DFT results

| crystal | space group | functional | mean atomic volume [A^3/atom] |
|---|---|---|---|
| CuTaO₃ | R3̄c, rhombohedral | PBEsol | 11 |